First-principles data

rev-vdW-DF2 run on bare monoclinic HfO2(-111), ordered monolayer of the carboxylic acid C12H24O2 (R-COOH → RCOO* + H*, R = undecyl, H* on a surface anion), 2.29 molecules per nm², 1 per cell (remark: not checked against measurements) finished: energy change per molecule on reaction of the gas with the uncoated surface (negative if energy is released) = -3.29 eV, SAM formation energy per area vs the unfunctionalized surface and gas-phase precursor (favorable when negative) = -7.5 eV/nm²
r²SCAN+rVV10 on rev-vdW-DF2 geometries run on bare Cu(100) substrate, ordered monolayer of the phosphonic acid C6H7O3P (R-PO(OH)2 → RPO3* + H2, R = phenyl), coverage 5.26 molecules nm⁻², 2 per surface cell (remark: not checked against measurements) finished: energy change per molecule on reaction of the gas with the uncoated surface (negative if energy is released) = -1.07 eV, work function of the bare surface = 4.66 eV
rev-vdW-DF2 run on bare Ir(111) substrate, ordered monolayer of the carboxylic acid C19H38O2 (R-COOH → RCOO* + ½ H2, R = octadecyl), coverage 4.49 molecules nm⁻², 2 per surface cell (remark: not checked against measurements; a thicker slab probably binds a little more strongly) finished: energy change per molecule on reaction of the gas with the uncoated surface (negative if energy is released) = -2.31 eV, SAM formation energy per area vs the unfunctionalized surface and gas-phase precursor (favorable when negative) = -10.4 eV/nm²
BEEF-vdW on rev-vdW-DF2 geometries run on bare W(110) substrate, ordered monolayer of the thiol C6H6S (R-SH → RS* + ½ H2, R = phenyl), coverage 4.04 molecules nm⁻², 2 per surface cell (remark: not checked against measurements) finished: energy change per molecule on reaction of the gas with the uncoated surface (negative if energy is released) = -2.34 eV, work function of the bare surface = 5.07 eV
optB88-vdW on rev-vdW-DF2 geometries run on bare Ru(0001) substrate, ordered monolayer of the thiol C12H23F3S (R-SH → RS* + ½ H2, R = 12,12,12-trifluorododecyl), coverage 4.54 molecules nm⁻², 2 per surface cell (remark: not checked against measurements) finished: energy change per molecule on reaction of the gas with the uncoated surface (negative if energy is released) = -3.47 eV
rev-vdW-DF2 run on bare TiN(100), ordered monolayer of the thiol C8H18S (R-SH → RS* + ½ H2, R = octyl), 3.2 molecules per nm², 2 per cell (remark: not checked against measurements) finished: energy change per molecule on reaction of the gas with the uncoated surface (negative if energy is released) = -1.69 eV, SAM formation energy per area vs the unfunctionalized surface and gas-phase precursor (favorable when negative) = -5.4 eV/nm², work function of the bare surface = 3.19 eV
optB88-vdW on rev-vdW-DF2 geometries run on bare Ta(110) substrate, ordered monolayer of the phosphonic acid C8H19O3P (R-PO(OH)2 → RPO3H* + ½ H2, R = octyl), coverage 3.72 molecules nm⁻², 2 per surface cell (remark: not checked against measurements) finished: energy change per molecule on reaction of the gas with the uncoated surface (negative if energy is released) = -3.93 eV
BEEF-vdW on rev-vdW-DF2 geometries run on α-Al2O3(0001) hydroxylated to 15.3 bridge-bonded OH per nm², ordered monolayer of the aminosilane C15H35NSi (O-H* + R-SiMe2(NMe2) → O-SiMe2R* + HNMe2, R = undecyl), coverage 2.56 molecules nm⁻², 2 per surface cell (remark: not checked against measurements) finished: energy change per molecule on reaction of the gas with the uncoated surface (negative if energy is released) = -0.71 eV
optB88-vdW on rev-vdW-DF2 geometries run on bare Ag(111) substrate, ordered monolayer of the thiol C11H24S (R-SH → RS* + ½ H2, R = undecyl), coverage 3.97 molecules nm⁻², 2 per surface cell (remark: not checked against measurements; without the metal adatoms that real thiolates bind) finished: energy change per molecule on reaction of the gas with the uncoated surface (negative if energy is released) = -1.93 eV
rev-vdW-DF2 run on pristine Cu2O(111), ordered monolayer of the carboxylic acid C5H10O2 (R-COOH → RCOO* + H*, R = butyl, H* on a surface anion), coverage 4.84 molecules nm⁻², 3 per surface cell (remark: not checked against measurements; a non-stoichiometric surface may be more stable; not every molecule is bonded to the surface; protons moved, so the layer isn't quite the equation's product; includes a rearrangement of the surface) finished: energy change per molecule on reaction of the gas with the uncoated surface (negative if energy is released) = -1.55 eV, SAM formation energy per area vs the unfunctionalized surface and gas-phase precursor (favorable when negative) = -7.5 eV/nm²
r²SCAN+rVV10 on rev-vdW-DF2 geometries run on bare monoclinic WO3(001), ordered monolayer of the alcohol C18H38O (R-OH → RO* + H*, R = octadecyl, H* on a surface anion), 1.84 molecules per nm², 1 per cell (remark: not checked against measurements; protons moved, so the layer isn't quite the equation's product) finished: energy change per molecule on reaction of the gas with the uncoated surface (negative if energy is released) = -2.63 eV
r²SCAN+rVV10 on rev-vdW-DF2 geometries run on bare Mo(110) substrate, ordered monolayer of the sulfonic acid C8H18O3S (R-SO3H → RSO3* + ½ H2, R = octyl), coverage 4.77 molecules nm⁻², 1 per surface cell (remark: not checked against measurements) finished: energy change per molecule on reaction of the gas with the uncoated surface (negative if energy is released) = -3.39 eV, work function of the bare surface = 4.76 eV
r²SCAN+rVV10 on rev-vdW-DF2 geometries run on bare Au(111) substrate, ordered monolayer of the alkyne C10H18 (R-C≡CH → RCC* + ½ H2, R = octyl), coverage 5.49 molecules nm⁻², 2 per surface cell (remark: not checked against measurements; without the herringbone reconstruction) finished: energy change per molecule on reaction of the gas with the uncoated surface (negative if energy is released) = -0.49 eV, work function of the bare surface = 5.28 eV
r²SCAN+rVV10 on rev-vdW-DF2 geometries run on bare Pt(111) substrate, ordered monolayer of the thiol C8H18S (R-SH → RS* + ½ H2, R = octyl), coverage 4.28 molecules nm⁻², 2 per surface cell (remark: not checked against measurements) finished: energy change per molecule on reaction of the gas with the uncoated surface (negative if energy is released) = -2.29 eV, work function of the bare surface = 5.84 eV
rev-vdW-DF2 run on clean monoclinic ZrO2(-111), ordered monolayer of the sulfonic acid C18H38O3S (R-SO3H → RSO3* + H*, R = octadecyl, H* on a surface anion), coverage 2.25 molecules nm⁻², 1 per surface cell (remark: not checked against measurements) finished: energy change per molecule on reaction of the gas with the uncoated surface (negative if energy is released) = -4.39 eV, SAM formation energy per area vs the unfunctionalized surface and gas-phase precursor (favorable when negative) = -9.9 eV/nm²
r²SCAN+rVV10 on rev-vdW-DF2 geometries run on TiO2(101) (anatase, clean surface), ordered monolayer of the amine C4H11N (R-NH2 → RNH2*, R = butyl), coverage 3.45 molecules nm⁻², 2 per surface cell (remark: not checked against measurements) finished: energy change per molecule on reaction of the gas with the uncoated surface (negative if energy is released) = -1.58 eV